Computed values

With HSE, we obtain for a vacancy of B next to a vacancy of N in BN (F-43m) (charge +2, spin 1, about C3v symmetry, nucleus: B with 4 N at 1.56 to 1.57 Å, 2.9 Å from the atom with the most spin, mean of 6 alike) (remark: in a test radical the isotropic part was over 25% off the all-electron value) a smallest-magnitude ¹¹B A-tensor principal component of -0.23 MHz, an intermediate-magnitude principal value of the ¹¹B hyperfine tensor of -1.25 MHz, a principal ¹¹B hyperfine coupling constant with the largest absolute value of -1.39 MHz and a core contribution to A_iso(¹¹B) of 0.11 MHz.
With HSE, we obtain for the (B_Si + C_O) complex in quartz (silicon dioxide) (P3_221, no. 154) (charge -1, spin 1, about C1 symmetry, nucleus: B with 3 O at 1.47 Å and 1 C at 1.59 Å, part of the defect, 1.59 Å from the atom with the most spin) (remark: in a test radical the isotropic part was over 25% off the all-electron value) a smallest-magnitude ¹¹B A-tensor principal component of -14.8 MHz, an intermediate-magnitude principal value of the ¹¹B hyperfine tensor of -20.9 MHz, a principal ¹¹B hyperfine coupling constant with the largest absolute value of -21.6 MHz and a core contribution to A_iso(¹¹B) of 1.55 MHz.
Calculations on the (B_Ge + V_Si) complex in zinc blende GeSi (F-43m, no. 216) (an ordered alloy, charge 0, spin 1/2, about Cs symmetry, nucleus: B with 3 Si at 2.03 Å, part of the defect, 4.38 Å from the atom with the most spin) with HSE (remark: in a test radical the isotropic part was over 25% off the all-electron value) yield a smallest-magnitude ¹¹B A-tensor principal component of -0.32 MHz, an intermediate-magnitude principal value of the ¹¹B hyperfine tensor of -0.58 MHz, a principal ¹¹B hyperfine coupling constant with the largest absolute value of 1.01 MHz and a core contribution to A_iso(¹¹B) of -0.17 MHz.